Simulation summary

Q: What does HSE give for monoclinic O6Ta2Zn in C2?
A: The median optical excitation energy is 9.704 eV.

Task: estimate the HSE result for monoclinic CdHgSe5Zn3 in Cm.
Answer: median optical excitation energy 5.932 eV

Q: What does HSE06+BSE give for cubic Ca4F5H3 in P-43m?
A: The median optical excitation energy is 8.074 eV.

Q: What does r2SCANh give for rhombohedral F3O3Tl3W in R3?
A: The median optical excitation energy is 7.702 eV.

Task: estimate the GW (G₀W₀@PBE) result for Zn4SSe3 in Cm.
Answer: median optical excitation energy 6.754 eV

Q: What does GGA-PBEsol give for orthorhombic AlBiGa2N4 in Ama2?
A: The median optical excitation energy is 4.959 eV.

Q: What does HSE give for monoclinic AgGaMg2S3Se in Cm?
A: The median optical excitation energy is 7.557 eV and the Mg2AgGaS4–Mg2AgGaSe4 mixing energy (I-42m endmembers as reference) is 3.883 meV per atom.

Task: estimate the TPSS result for rutile O2Sn.
Answer: median optical excitation energy 8.231 eV

Q: What does GGA-PBEsol give for Sr3TaNbO8 in R3m?
A: The median optical excitation energy is 8.393 eV.

Task: estimate the HSE result for rhombohedral Ga6N5P in R3.
Answer: median optical excitation energy 7.989 eV

Task: estimate the r2SCAN+D3(BJ) result for AgGaP2SeS5 in P1.
Answer: median optical excitation energy 5.687 eV and AgGaP2S6–AgGaP2Se6 mixing energy (C2 endmembers as reference) 1.028 meV per atom

Task: estimate the LAK result for neutral interstitial silicon in cristobalite O2Si in P4_12_12 (supercell size: 24 atoms).
Answer: median optical excitation energy 12.24 eV

Task: estimate the HSE result for Ti2Pt2AlSb in I-42d.
Answer: median optical excitation energy 3.612 eV

Q: What does HSE give for Y2LuScS6 in C2/m?
A: The median optical excitation energy is 6.216 eV.

Task: estimate the r²SCAN result for Hf3GeO8 in P2.
Answer: median optical excitation energy 9.873 eV and GeO2–HfO2 mixing energy (Pbcn endmembers as reference) 30.15 meV per atom

Task: estimate the r2SCAN+rVV10 result for orthorhombic AsAu4CsPRb in F222.
Answer: median optical excitation energy 2.479 eV and RbCsAu4P2–RbCsAu4As2 mixing energy (I-4m2 endmembers as reference) 0.405 meV per atom

Task: estimate the DSH result for tetragonal AsO8Sc2V in I-4m2.
Answer: median optical excitation energy 10.38 eV

Task: estimate the r²SCAN result for Na3TeF in Pm-3m.
Answer: median optical excitation energy 6.020 eV

Task: estimate the N12-SX result for orthorhombic Ca2Pb4S2Se3Te in Pmm2.
Answer: median optical excitation energy 3.800 eV

Q: What does MS1 give for rhombohedral CuNO3 in R-3c?
A: The median optical excitation energy is 1.309 eV.

Task: estimate the r2SCAN+D3(BJ) result for rhombohedral S3SbSi in R-3.
Answer: median optical excitation energy 4.151 eV

Q: What does HSE give for Al5GaAsP5 in R3?
A: The median optical excitation energy is 5.544 eV.

Task: estimate the HSE result for Mg2AsP7 in P1.
Answer: median optical excitation energy 5.482 eV and MgP4–MgAs4 mixing energy (P21/c endmembers as reference) 11.46 meV per atom

Q: What does MVS give for triclinic Hf2In4O12Sn in P1?
A: The median optical excitation energy is 9.604 eV.

Task: estimate the rev-vdW-DF2 result for monoclinic HfPtS8TiZr in P2/m.
Answer: median optical excitation energy 2.556 eV

Task: estimate the GGA-PBEsol result for BaSnS3 in Pnma.
Answer: median optical excitation energy 5.120 eV

Task: estimate the HSE result for InGa3Al2As2Sb4 in P1.
Answer: median optical excitation energy 4.030 eV

Task: estimate the GGA-PBEsol result for zinc-blende GaN in F-43m.
Answer: median optical excitation energy 7.371 eV

Task: estimate the r²SCAN result for tetragonal Cd2InNaS4 in I-42m.
Answer: median optical excitation energy 6.224 eV

Task: estimate the HSE result for MgBeGe2P4 in C2.
Answer: median optical excitation energy 5.495 eV and MgGeP2–BeGeP2 mixing energy (I-42d endmembers as reference) 48.71 meV per atom

Q: What does OFR2 give for wurtz-stannite Ag2CdGeS4?
A: The median optical excitation energy is 5.148 eV.

Q: What does r²SCAN give for SiN2 in Pa-3?
A: The median optical excitation energy is 11.26 eV.